With optB88-vdW//rev-vdW-DF2, we obtain for an adlayer of hfac on Ir(100) (1.86 nm² cell, hfac: hexafluoroacetylacetonate) (remark: not checked against measurements) an adlayer formation energy per adsorbate at 0.5 nm⁻², from H2O(g), CH4(g), HF(g) and H2(g) of 7.58 eV, an adlayer formation energy per adsorbate at 1.1 nm⁻², from H2O(g), CH4(g), HF(g) and H2(g) of 7.53 eV, an adlayer formation energy per adsorbate at 1.6 nm⁻², from H2O(g), CH4(g), HF(g) and H2(g) of 7.52 eV, an adlayer formation energy per adsorbate at 2.1 nm⁻², from H2O(g), CH4(g), HF(g) and H2(g) of 7.70 eV and an adlayer formation energy per adsorbate at 2.7 nm⁻², from H2O(g), CH4(g), HF(g) and H2(g) of 8.04 eV. Calculations on an adsorbate layer of CHC on Ni2Al3(10-11) with Al termination (slab cell with a surface area of 1.21 nm²) with optB88-vdW//rev-vdW-DF2 (remark: not checked against measurements) yield an average formation energy per adsorbate at a coverage of 0.8 nm⁻², relative to gas-phase CH4 and H2 of 2.59 eV, an average formation energy per adsorbate at a coverage of 1.7 nm⁻², relative to gas-phase CH4 and H2 of 2.61 eV, an average formation energy per adsorbate at a coverage of 3.3 nm⁻², relative to gas-phase CH4 and H2 of 2.77 eV, an average formation energy per adsorbate at a coverage of 4.1 nm⁻², relative to gas-phase CH4 and H2 of 2.80 eV, an average formation energy per adsorbate at a coverage of 5.8 nm⁻², relative to gas-phase CH4 and H2 of 3.08 eV and an average formation energy per adsorbate at a coverage of 6.6 nm⁻², relative to gas-phase CH4 and H2 of 3.17 eV.